First-principles data

crystal, symmetry, system, method, remark, result
interstitial H in amorphous In-Ga-Zn oxide (In:Ga:Zn = 3:2:1), -, "Fermi level at the conduction band minimum, against ½H2", HSE06 (relaxed in HSE06), a learned potential made the glass; not checked against measurements, "std. dev. of formation energy over sites, q = +1 0.23 eV; standard deviation of E_form across sites for q = -1 (only the hydride included at q = -1) 0.29 eV"
m-phase Hf0.5Zr0.5O2 (P21/c) with a germanium content of 6.25% of all cations, -, "0% biaxial strain relative to the polar phase's (111) plane, lowest-energy orientation for this phase, one Hf15Zr15Ge2O64 SQS cell", r²SCAN, not checked against measurements; the monoclinic phase is strongly distorted, "ε_r^S (static, mean) 28.3; static relative permittivity perpendicular to the film, strain fixed, long axis ~55° and twofold axis ~55° from the normal, normal in its acute angle 23.9; mean optical dielectric constant 4.67; smallest eigenvalue of the static ε_r tensor at zero strain change 17.6; intermediate principal component of the static permittivity tensor (clamped) 26.3; largest principal static ε_r at constant strain 41.0"
NH3-assisted Ge-Si hydrolysis step in aqueous etching of SiGe (modeled by the Ge(SiH3)(OH)2-SiH3 cluster), -, "3 additional explicit water molecules, 1 M etchant, associative mechanism", PBE0-D3(BJ)/SMD//B3LYP-D4, "this method missed its lab check; in ωB97M-V/SMD it lies below a neighboring minimum, so is no barrier from that side", "G_rel of the Ge–O bond-forming, H-transfer transition state TS1 (25 °C, zero at separated reactants) 46.0 kJ mol⁻¹"
quartz (silica), P3_221, "complex formed by a C substitutional on Si and a H interstitial, charge -1, C1 symmetry, local vibrational mode: the 5th highest of 6, mainly a stretch of O-C, in a phonon gap", r²SCAN, "its lab check passed, but had no case like this", Δω_harm (¹²C→¹³C at defect C) -10.8 1/cm; harmonic wavenumber shift Δν for ¹⁸O-for-¹⁶O substitution at one oxygen atom 1.41 Å from the defect's carbon -22.0 1/cm
an adlayer of SiH on Si-terminated Mo5Si3(110), -, 1.01 nm² cell, r2SCAN+rVV10//rev-vdW-DF2, not checked against measurements, "adsorbate formation energy averaged over the layer, 12.9 nm⁻², with chemical potentials set by SiH4(g) and H2(g) -0.14 eV"
intermetallic RuTi, Pm-3m, "Mo diffusing by the vacancy mechanism, replacing ruthenium, with a ruthenium-site vacancy as its partner", RPBE on r2SCAN geometries, the same calculation in r2SCAN missed its lab check; an upper bound, E_a for diffusion at constant c_v 4.00 eV
the gas-phase dissociation Re(O)H → ReO + H, -, -, CCSD(T)//ωB97X-D3(BJ), not checked against measurements; some of this molecule's thresholds have a large triples correction; a ground state's spin is unsure; lacks the spin-orbit correction, bond cleavage energy at 0 K 3.05 eV
bare Ru(0001) slab, -, "C atom (bonded to H, 2 C and Mg; one of 2 alike) of intact adsorbed MgCp2, θ = 0.99 nm⁻²", r2SCAN on r2SCAN+rVV10 geometries, "partly dissociated, with a bond stretched by over 18%", "Bader atomic charge q(C) in the electronic ground state -0.34 e; Bader atomic charge q(C) in the core-hole final state, hole charge counted -1.37 e; ΔN_Bader of the adsorbate (core-hole state minus ground state, overestimates charge transfer) 0.78"
Al, Fm-3m, "in compression along [110], other stresses relaxed", r²SCAN, -, small-strain Young's modulus 117 GPa
Sc/Nb-substituted CaTiO3 in the perovskite structure (1 Ti-site Sc and 1 Ti-site Nb per 8 f.u.), -, "minimum-energy configuration among those sampled, fully optimized, P1 symmetry, a ≤ b ≤ c in pseudocubic notation", PBEsol on r2SCAN+rVV10 geometries, not checked against measurements, average Born effective charge of Ca along the a axis 2.41 e; ⟨Z*_bb⟩ of Ca 2.44 e; average c-axis Born charge of calcium 2.48 e; average Born effective charge of Ti along the a axis 6.68 e; ⟨Z*_bb⟩ of Ti 6.60 e; average c-axis Born charge of titanium 6.57 e
beta-Si3N4, P63/m, "P on N's site, charge -1, spin 1/2, on the N site with 3 Si at a mean 1.74 Å, about C1 symmetry, nucleus: Si with 4 N at 1.70 to 1.74 Å, 3.19 Å from the atom with the most spin", DD-PBE0 on HSE06 geometries, this charge is never the stable one; the isotropic part lacks core polarization, ²⁹Si Fermi contact term -121 MHz; anisotropic ²⁹Si hyperfine constant b (A∥ = a + 2b) -6.95 MHz
"free-standing ZrO2 slab (parent phase: antipolar orthorhombic Pbca, orientation: (210), cation layers: 3)", -, "Miller indices referred to a 10.1 × 5.3 × 5.1 Å cell, clean surface", HSE06 on r2SCAN+rVV10 geometries, not checked against measurements; it may have no barrier to the lower form; only metastable; the k-mesh can miss a band edge, higher of the two faces' vacuum levels minus the valence band edge energy 6.39 eV; lower of the two faces' vacuum levels minus the valence band edge energy 6.12 eV; electron affinity χ on the side with the higher vacuum level 1.86 eV; electron affinity of the surface with the lower vacuum level 1.60 eV; calculated electronic band gap (counting any surface states) 4.53 eV